DFT results

- BiNbO4 [C2/c], +1% biaxial strain in the (001) plane: PBEsol theoretical bandgap energy 2.55 eV; vs experiment: unstrained BiNbO4 (phase not stated): band gap 2.6 eV
- Li2O [Fm-3m], +1.6% uniaxial strain along [110]: HSE06 theoretical bandgap energy 6.56 eV; vs experiment: unstrained Li2O (Fm-3m): band gap 8.0 eV (single crystal)
- Ca4BiSe2I [I4/mmm]: HISS+SOC theoretical bandgap energy 1.58 eV
- Mg3ZnSe4 [Amm2]: PBEsol theoretical bandgap energy 2.04 eV